DFT results

r2SCAN ΔSCF on r2SCAN+rVV10 geometries run on β-Si3N4(0001) with 6.0 NH2 and 6.0 NH per nm², Hf atom (in HfI3; bonded to 3 I, and to 4 N of the surface) of the adsorbed product of the step N-H* + HfI4 → N-HfI3* + HI, coverage 0.67 per nm² (remark: not checked against measurements; the product may have lower forms; less sure for a transition metal in a compound) finished: shift in Hf 4f7/2 core ionisation energy relative to hafnium attached to 4 I in HfI4 gas = -3.11 eV, initial-state contribution to the hafnium 4f7/2 chemical shift from hafnium with 4 bonded iodine neighbours in HfI4 vapour = -2.26 eV, final-state contribution to the Hf 4f7/2 core-level shift relative to Hf bonded to 4 I in gas-phase HfI4 = -0.85 eV
DFT (r2SCAN) run on In2O3 (amorphous), O atom (neighbours In at 2.11 Å (which has 5 O), In at 2.12 Å (6 O), In at 2.13 Å (6 O), In at 2.34 Å (6 O)), pristine, quenched model 3 (remark: not checked against measurements; a learned potential made the glass) finished: ΔE_B(O 1s, initial state) with respect to the pristine-film O average = 0.44 eV
DFT (r2SCAN) run on low-density amorphous InGaZnO4 (5.53 g/cm³), Zn atom (neighbours O at 1.90, 2.05, 2.24 and 2.30 Å; H at 1.66 Å; nearest metal In at 3.07 Å; 1.66 Å from the defect) at interstitial H (charge -1; as H on metal; nearest metals Zn at 1.7 Å, In at 1.9 Å, Zn at 3.0 Å, Ga at 3.3 Å and Ga at 3.5 Å) (remark: such values missed their lab check; a learned potential made the glass; usually not the lowest form at this charge; the sign means little, as η is near 1) finished: ⁶⁷Zn quadrupole coupling constant (C_Q) = -19.5 MHz, η_Q = 0.97
DFT (r2SCAN) run on indium and tantalum co-doped tetragonal-phase Hf0.5Zr0.5O2 (P42/nmc), at 6.25% and 6.25% of cation sites, respectively, no applied stress, one SQS realization with cell contents Hf14Zr14In2Ta2O64 (remark: not checked against measurements) finished: shortest axis of the pseudocubic unit cell = 5.076 angstrom, intermediate edge length of the pseudocubic cell = 5.081 angstrom, length of the longest pseudocubic cell edge = 5.231 angstrom
DFT (r2SCAN) run on RuAl (Pm-3m), P trapped at a vacancy of Ru, P next to 7 Ru and 4 Al, one Al atom moved from its own site to a site of Ru finished: q_Bader(P) = -0.31 e, QTAIM atomic basin volume of P = 12.6 Å3
r2SCAN-D4//ωB97X-D3(BJ) run on electron-attachment-induced fragmentation of vapor-phase SiCl2(OH) into SiCl(OH)⁻ and neutral Cl (remark: not checked against measurements) finished: thermochemical threshold at 0 K = 2.44 eV
r2SCAN with a full core hole run on non-crystalline In–Ga–Zn oxide with [In]:[Ga]:[Zn] = 1:1:4, O atom (neighbours Zn at 1.93 Å (which has 4 O), Zn at 1.94 Å (4 O), Zn at 1.97 Å (4 O), Zn at 2.08 Å (5 O)), defect-free, melt-quenched sample 1, broadened by 1 eV, energy scale aligned to the experimental peak of ZnO (remark: such values missed their lab check; a learned potential made the glass) finished: O K-edge absorption onset at a cross section of 0.25 Mb = 532.27 eV, absorption-weighted mean photon energy ⟨E⟩ at the O K edge from 528 to 548 eV = 538.78 eV, 1st peak energy in O K-XANES (of 4 peaks) = 534.0 eV, O K-edge photoabsorption peak location (no. 2 of 4) = 535.4 eV, O K-edge absorption peak energy (3rd of 4 peaks) = 545.1 eV, O K-edge XAS peak position (4th of 4 peaks) = 547.1 eV
ωB97M-V//r2SCAN+rVV10 run on amorphous SiO2 with 4.1 OH per nm², reaction O-H* + HfCp2Cl2 → O-Hf(C5H5)Cl2* + CpH (HfCp2Cl2 = dichlorobis(cyclopentadienyl)hafnium) at a full inhibitor layer of bis(dimethylamino)dimethylsilane (bound by SiMe2(NMe2)2 + H* → SiC4H12N* + C2H7N; 2.1 per nm²), less one molecule per cell,, 1.45 nm² cell (remark: not checked against measurements; one patch of a glass that a learned potential made; the reference layer relaxed to a lower form; the slab has a lower form) finished: apparent activation energy relative to the separated reactants = 0.61 eV, E_TS − E_IS, with the adsorbed state as initial state (IS) = 1.59 eV, transition-state destabilization by the inhibitor (positive if raised), inhibited minus uninhibited surface at their respective best sites = 0.42 eV, reaction energy with the products still adsorbed, referenced to the separated reactants = -0.97 eV, overall reaction energy, separated reactants to separated products = -0.49 eV
r2SCAN+rVV10 run on Si(001)-(2×1):H, reaction GeH4(g) + H* → GeH3* + H2(g) (exchange with a surface group; the molecule's Ge atom gives one of its own H atoms to the leaving group, and takes the surface's) at a surface Ge atom next to Si, slab model with a 2.36 nm² lateral cell (remark: not checked against measurements) finished: surface reaction barrier from the adsorbed reactant, E_act = 2.08 eV, TS energy vs. separated reactants = 1.89 eV, backward barrier from the adsorbed products = 2.33 eV, overall energy barrier including desorption (largest rise from any state to a later one) = 2.08 eV
r2SCAN-D4//ωB97X-D3(BJ) run on gaseous InH3(NMe3), name: trihydrido(trimethylamine)indium (remark: not checked against measurements; the ion is at best metastable) finished: VDE of the anion (dissociated into weakly bound fragments) = 1.42 eV
RPBE//rev-vdW-DF2 run on bond scission in adsorbed AlH(N(CH3)2) giving the adsorbates Al(N(CH3)2) and H on RhAl(110) with mixed Al/Rh termination finished: intrinsic activation energy of the surface step, from the adsorbed reactant = 0.03 eV
r2SCAN+rVV10 run on isolated slab with 8 metal-atom layers built from bulk P21/c HfO2 in the (110) orientation, 2 H2O adsorbed on each surface per 38 Å² cell (remark: not checked against measurements) finished: mean d(M–O_3c) at the surface = 2.09 angstrom, average q_Bader of surface O bound to 3 cations = -1.30 e, average bond length d_avg between surface OH and its 1 coordinating cation = 2.08 angstrom, average Bader charge on surface OH species coordinated to 1 metal atom = -0.70 e, mean d(M–OH) for surface OH bonded to 2 cations = 2.17 angstrom, mean Bader charge of surface μ_2-OH = -0.69 e
DFT (r2SCAN) run on polar orthorhombic HfO2 containing Zr on 50% of the cation sites in a planar arrangement, adjacent cation planes normal to the a axis being filled in turn, stress-free Hf16Zr16O64 cell, monodomain, 1 = long axis, 3 = polarization direction with fluorite as the nonpolar reference (remark: not checked against measurements) finished: C11 = 374 GPa, C22 = 402 GPa, C33 = 395 GPa, C23 = 130 GPa, C13 = 108 GPa, C12 = 143 GPa
HSE06 ΔSCF on r2SCAN geometries run on Ga-Zn-O in the amorphous phase (Ga:Zn at. ratio 1:5), Zn atom (neighbours O at 1.97, 2.02 and 2.06 Å; H at 1.62 Å; nearest metal Zn at 2.69 Å; 1.62 Å from the defect) at interstitial H (charge -1; as H on metal; nearest metals Zn at 1.6 Å, Zn at 1.7 Å, Zn at 3.2 Å, Zn at 3.2 Å and Zn at 3.2 Å) (remark: not checked against measurements; a learned potential made the glass; usually not the lowest form at this charge; without the cell's charged background, about 0.2 eV higher per unit of positive charge) finished: Zn 2p binding energy relative to the average for zinc in the defect-free film = 0.33 eV
LAK on r2SCAN geometries run on amorphous In-Ga oxide (In:Ga = 2:1), 108 O atoms, defect-free, quenched sample 2 (remark: such values missed their lab check; a learned potential made the glass) finished: mean absolute ¹⁷O NQCC (C_Q) over all O nuclei = 3.18 MHz, average absolute ¹⁷O NQCC (C_Q) across the 45 sites bonded to 3 metal cations = 4.35 MHz, average absolute ¹⁷O NQCC (C_Q) across the 61 sites bonded to 4 metal cations = 2.39 MHz
transition-state theory on r2SCAN+rVV10 run on isolated Pd adatom on the bare TiN(100) surface (remark: this method missed its lab check on barriers; the program warned about an electronic state) finished: hopping rate per path in the easiest direction at 25 °C = 2e+08 s⁻¹, hopping rate per path in the easiest direction at 100 °C = 9.7e+08 s⁻¹, hopping rate per path in the easiest direction at 250 °C = 6e+09 s⁻¹, hopping rate per path in the easiest direction at 400 °C = 1.7e+10 s⁻¹
r2SCAN+rVV10 run on cation–anion codoped Pca2₁ ZrO2 (Y on 3.12% of cation sites, F on 1.56% of anion sites), σ = 0, Zr31YO63F SQS (one configuration), homogeneous P reversal through Pbcm, O anions traversing the metal planes (remark: this method missed its lab check; real films switch at far lower fields) finished: intrinsic coercive field from the maximum slope of the switching path, forward = 13.6 MV/cm, intrinsic coercive field for backward switching, from the steepest slope of the energy path = 13.6 MV/cm
r2SCAN with HSE06 band edges run on rutile SnO2 (P42/mnm), Re on Sn's site (remark: spin-orbit coupling matters here, and is left out; less sure for a partly filled d or f shell; the host's gap may be too narrow) finished: (3+/2+) defect level above the top of the valence band = 0.47 eV, (3+/2+) defect level below the bottom of the conduction band = 2.38 eV, (2+/+) defect level above the top of the valence band = 1.87 eV, (2+/+) defect level below the bottom of the conduction band = 0.98 eV, (+/0) defect level above the top of the valence band = 2.64 eV, (+/0) defect level below the bottom of the conduction band = 0.21 eV
LC-ωPBE-D3(BJ)/SMD//B3LYP-D4 with no outer waters run on transformation of the singlet [HfF2(OH)3(H2O)]⁻ octahedron into the singlet [HfF2(OH)3]⁻ trigonal bipyramid with water as solvent, water in the balanced reaction taken as liquid (remark: not checked against measurements) finished: standard Gibbs energy difference (products − reactants) at 25 °C = 5.8 kJ/mol
PBE0-D3(BJ) on r2SCAN+rVV10 geometries run on Si36N22C28H54 model of a-SiCN:H at 39 at% H, reaction Si-H + H2S → Si-SH + H2 of one molecule with one Si-H bond, bond with the minimum transition-state energy among those sampled (remark: barely checked against measurements; the glass is a bond-switching model; probably about 0.2 eV too low, to judge by coupled cluster on molecules) finished: barrier height from the molecule's lowest-energy configuration adjacent to the bond = 1.80 eV
DFT (r2SCAN) run on interstitial H in non-crystalline Ga-Zn oxide of metal ratio Ga:Zn = 1:2, charge -1, H coordinated to Ga at 1.57 Å, nearest-neighbour O of H at 2.80 Å (remark: a learned potential made the glass; this method's wavenumbers just missed their lab check) finished: highest harmonic vibrational frequency of H = 1884 1/cm, Q_B(H) = -0.41 e
ωB97M-V//ωB97X-D3(BJ) run on gas-phase abstraction Ru(cymene)(tmm) + H → Ru(cyclo[C(CH(CH2)(CH3))CHCHC(CH3)CHCH])(tmm) + H2, cymene: p-cymene, tmm: trimethylenemethane finished: κ_Eckart (highest TS, 100 °C) = 3.8, κ_Eckart (highest TS, 200 °C) = 2.2, κ_Eckart (highest TS, 300 °C) = 1.7, κ_Eckart (highest TS, 400 °C) = 1.5
scalar-relativistic r2SCAN run on xenon–barium neutral-atom pair in isolation, positive sign corresponds to δ+ on Ba, lowest electronic state obtained finished: dipole moment at a separation of 1.4 Å = 0.04 D, dipole moment at a separation of 1.5 Å = -0.65 D, dipole moment at a separation of 1.6 Å = -0.07 D, dipole moment at a separation of 1.8 Å = 0.56 D, dipole moment at a separation of 2 Å = 0.80 D, dipole moment at a separation of 2.2 Å = 0.46 D
r2SCAN+rVV10 run on polar orthorhombic (Pca21) Hf0.5Zr0.5O2 with Si on 6.25% of the cation sites, (111) film at 0% biaxial strain, one quasi-random Hf15Zr15Si2O64 cell, lowest unconstrained path found for polarization reversal in 32 formula units finished: volume per cation site at the transition state = 33.41 Å3, calculated energy band gap (at the transition state) = 4.6 eV